{"compound": "Ti₄Cd₃MgN₈", "space_group": "No. 1", "method": "r2SCAN", "remark": "doubtful: the cell and its end members may not have kept one structure", "ΔH_mix relative to CdTiN₂ (Pna21) and MgTiN₂ (Pna21) [meV per atom]": 15.00}